Q: What does r2SCAN+rVV10 give for SrBiGaS4 in P21/m?
A: The hole mass (along b) is 0.54 m_e, the hole mass (at 9° from the normal to the ab plane) is 1.7 m_e and the hole mass (at 9° from a) is 3.8 m_e.